Simulation summary

When ordered CoGe0.25Si0.75 [R3] is calculated with GGA-PBEsol, the lattice parameter a is 6.250 angstrom and the c lattice constant is 7.705 angstrom.
When the (100) surface plane of CoIrSi2 [P21] (13.7 Å film) is calculated with GGA-PBE, the work function φ is 4.77 eV.